| crystal | symmetry | functional | enthalpy of mixing ΔH_mix from the Pm end members CdHgZn2Te4 and CdHgZn2Se4 [meV/atom] |
|---|---|---|---|
| monoclinic CdHgSe2Te2Zn2 | Pm | LDA | 11.73 |